DFT results

PBEsol gives indium segregated at the Cu(111)∥Ru(0001) coincidence interface (solute coverage 1 atom per 0.72 nm², 13:12 coincidence cell, 16.1° rotation, Ru strained -2.7% and -2.7%) (remark: the same calculation in r2SCAN missed its lab check; an idealized interface, with no sites tried inside the Ru; the conductor would break within itself first) a Rice-Wang change in the work of separation per solute atom (negative if embrittling) (solute on the Cu fracture surface) of -0.94 eV.

r2SCAN predicts that manganese solute at the Σ9 (114)[1-10] coincidence-site-lattice symmetric tilt boundary in bcc molybdenum (one solute per 0.84 nm² of boundary area) (remark: only its sign was checked against measurements) has a Rice-Wang change in the work of separation per solute atom (negative if embrittling) (solute left where the cleavage finds it) of -0.48 eV and a change in the work of separation per area (solute left where the cleavage finds it) of -0.09 J/m².